- Na2Ba2UO2S4 in #2, for T = 300 K: r²SCAN phonon frequency below which 50% of the heat is carried for a grain size of 100 nm 42 cm-1, phonon frequency below which 90% of the heat is carried for a grain size of 100 nm 300 cm-1
- LuAsO4 in I41/amd, at 300 K: r²SCAN phonon frequency below which 50% of the heat is carried for a grain size of 100 nm 80 cm-1, phonon frequency below which 90% of the heat is carried for a grain size of 100 nm 227 cm-1
- YInSe3 in #160, for T = 300 K: r²SCAN+rVV10 phonon frequency below which 50% of the heat is carried for a grain size of 100 nm 52 cm-1, phonon frequency below which 90% of the heat is carried for a grain size of 100 nm 84 cm-1
- Bi6MnTe10 in #166, for T = 300 K: r²SCAN+rVV10 phonon frequency below which 50% of the heat is carried for a grain size of 100 nm 33 cm-1, phonon frequency below which 90% of the heat is carried for a grain size of 100 nm 89 cm-1